Calculated properties

According to rev-vdW-DF2//r2SCAN+rVV10, the reaction Ru(tmm)(CO)3 → Ru(tmm)(CO)2* + CO* (Ru(tmm)(CO)3 = tricarbonyl(trimethylenemethane)ruthenium) at a full inhibitor layer of butanal (bound by butanal → C4H7O* + ½ H2; 3.8 per nm²), less one molecule per cell, on Ru (0001), bare (simulation cell cross-section 1.57 nm²) (remark: not checked against measurements; the inhibitors move aside, over an unknown barrier; the top may be a constrained point on the way into the layer) has a saddle-point energy relative to the isolated reactants of 0.31 eV and a change in transition-state energy due to the inhibitor (inhibited − uninhibited, most favorable site on each) of 3.64 eV.

According to LAK on r2SCAN geometries, an O atom (bonded to 1 In and 3 Zn at 1.97 to 2.13 Å) in glassy InGaZnO₄ (pristine structure from quench run 5) (remark: such values missed their lab check; a learned potential made the glass) has a C_Q (e²qQ/h) of ¹⁷O of 0.86 MHz.

At the scalar-relativistic LDA level, the Cr–Ge pair (neutral atoms, isolated) (lowest state found, impact parameter b = 0, vs. E_cm) (remark: not checked against measurements) shows an apsis of the collision at 1000 eV of 0.534 Å and an apsis of the collision at 3000 eV of 0.3772 Å.

According to r2SCAN on HSE06 geometries, the Al_Hf defect in ferroelectric orthorhombic HfO₂ (charge +1, spin 1, about C1 symmetry, nucleus: O with 3 Hf at 2.04 to 2.12 Å, 2.65 Å from the atom with the most spin) (remark: a lower, rearranged state exists; the electron may be partly the host's own) has a ¹⁷O quadrupolar coupling constant C_Q of 0.89 MHz and a site spin magnetisation (Voronoi-cell integration) of 0.047 electrons.

At the HSE06-D3(BJ)//r2SCAN+rVV10 level, an inhibitor layer of isopropanol (bound by iPrOH + OH* → C3H7O* + H2O) on amorphous Al2O3 with 7.2 OH per nm² (1.11 nm² cell) (remark: r2SCAN+rVV10 missed its lab check on layers' densities and losses; one patch of a glass that a learned potential made; the slab has a lower form) shows a stepwise reaction energy per added molecule for a coverage increase from 0 to 0.9 molecules/nm² of -0.33 eV, a stepwise reaction energy per added molecule for a coverage increase from 0.9 to 1.8 molecules/nm² of -0.25 eV, a stepwise reaction energy per added molecule for a coverage increase from 1.8 to 2.7 molecules/nm² of -0.29 eV, a stepwise reaction energy per added molecule for a coverage increase from 2.7 to 3.6 molecules/nm² of -0.17 eV and a stepwise reaction energy per added molecule for a coverage increase from 3.6 to 4.5 molecules/nm² of 0.42 eV.

At the r2SCAN+rVV10 level, a tetragonal BaTiO₃(001) thin film (space group P4mm) with platinum (001) top and bottom electrodes shorted together (17 cation planes thick, ending in BaO, at -2% biaxial strain, fcc Pt strained to fit the film, abrupt single-domain model, planes counted from the interface that the polarization points away from) (remark: not checked against measurements) shows a LDOS at E_F (cation plane 1) of 0.015 per eV per cation, a LDOS at E_F (cation plane 2) of 0.016 per eV per cation, a LDOS at E_F (cation plane 3) of 0.00022 per eV per cation, a LDOS at E_F (cation plane 4) of 0.0010 per eV per cation, a LDOS at E_F (cation plane 5) of 8.7e-06 per eV per cation and a LDOS at E_F (cation plane 6) of 6.6e-05 per eV per cation.

At the r2SCAN + T-matrix and Boltzmann transport level, the Be_Si defect in Si (BTE-RTA, T = 300 K, q = -2, n_def = 1e20 cm⁻³, carrier-phonon scattering not included) (remark: this method missed its lab check on dopants that give free carriers) shows a frequency below which phonons carry 50% of the heat of 2.4 THz and a mean free path below which phonons carry 50% of the heat of 630 nm.

According to DFT (r2SCAN), the substitutional-interstitial Al-C pair (Al on the Ir site) in cubic Ir (Fm3̄m) (separated by 3.40 Å, 3 host atoms adjacent to both, 6 Ir around C, 108-site supercell) has a V_rel(pair) − ΣV_rel(isolated defects) of 0.0 Å³, a largest displacement among the host lattice atoms of 0.11 Å, a net Bader charge of aluminum of 2.24 e, a shortest aluminum-iridium distance of 2.68 Å, a displacement of Al from the ideal lattice site of 0.05 Å and a net Bader charge of carbon of -0.61 e.

At the DFT (r2SCAN) level, B_Si-Hᵢ in tetragonal HfSiO₄ (I4₁/amd) (charge 0, C1 symmetry, local vibrational mode: the 4th highest of 4, shared by the defect's B and H, in a phonon gap) shows a vibration angle of the defect's B atom with respect to the c-axis of 52 °.

According to rev-vdW-DF2, the band of the O-H stretch of OH bonded to Si (2 modes per cell) at the reacting site before the step O-H* + SiMe3Cl → O-SiMe2Cl* + CH4 on a-SiO₂ surface at a coverage of 4.1 OH/nm² (supercell cross-section 1.5 nm²) (remark: not checked against measurements; one small patch, and a learned potential made the glass) has an IR intensity per cell from the dynamic dipole normal to the surface of 61 km/mol.

According to ωB97M-V//ωB97X-D3(BJ), gaseous TiMe3 (name: trimethyltitanium) (remark: not checked against measurements; a ground state's spin is unsure) has an adiabatic electron affinity (AEA) of 0.52 eV and an anion VDE of 0.82 eV.

At the harmonic transition-state theory on optB88-vdW//rev-vdW-DF2 level, H₂_ads → 2 H_ads on Mo(110) (CO precoverage = 7.1 nm⁻²) (cell cross-section 1.12 nm^2) (remark: the same calculation in rev-vdW-DF2 missed its lab check on clean surfaces' barriers) shows a log10(k_f/s⁻¹) at 200 °C of 12.2, a log10(k_f/s⁻¹) at 300 °C of 12.3, a log10(k_f/s⁻¹) at 400 °C of 12.5, a log10 of the site-normalized backward rate constant in s⁻¹ at unit coverages, 300 °C of 5.8 and a log10 of the unblocked reaction probability per gas-surface encounter at 300 °C (no blocking by the layer) of -0.4.

According to DFT (r2SCAN), interstitial vanadium in zinc-blende Si₀.₅Ge₀.₅ (atomically ordered alloy, net magnetization 2 μB/cell (q = +1), 1 μB/cell (q = 0), metastable structure at q = +1) (remark: the spin is unsure; such values missed their lab check) has a PL FWHM (0 K, electron capture, initial charge +1) of 0.09 eV and an emission FWHM at 0 K for hole capture in charge state 0 of 0.09 eV.

At the transition-state theory on rev-vdW-DF2//r2SCAN+rVV10 level, the reaction MoCl5 → MoCl4* + Cl* at a full inhibitor layer of p-toluidine (bound by toluidine → C7H8N* + ½ H2; 2.0 per nm²) on W (110), bare (1.48 nm² supercell, gas pressure 10 Pa) (remark: not checked against measurements; each molecule is taken to wait as the bound ion; the adsorbed precursor is ionized, so this holds only at about one per cell; the inhibitors move aside, over an unknown barrier; the product can fall back, so it assumes a further step that takes 1 s; with estimated vibrations) shows a log10 of the net rate per site in s⁻¹ at 250 °C, ignoring competing reactions of -16.0, a log10 of the net rate per site in s⁻¹ at 400 °C, ignoring competing reactions of -12.0 and a log10 of the net rate per site in s⁻¹ at 550 °C, ignoring competing reactions of -10.0.

At the rev-vdW-DF2 level, C₂H₆ on Rh(211) shows a ZPE change on adsorption of -0.02 eV, a net atoms-in-molecules (AIM) charge of the adsorbate of 0.04 e, a work function shift on adsorption at 1 adsorbate per 1.07 nm² of -0.57 eV and an upper end of the adsorbate's harmonic vibrational spectrum of 3028 1/cm.

According to r2SCAN+rVV10, SiH₄ on TiN(111) covered by a full layer of F at the positions the next N atoms would take (intact molecule, surface coverage 1.08 nm^-2) (remark: an idealized termination) has a shortest non-bonded adsorbate Si to surface F distance of 3.02 Å and a largest adsorption-induced change in Si-H bond length of 0.001 Å.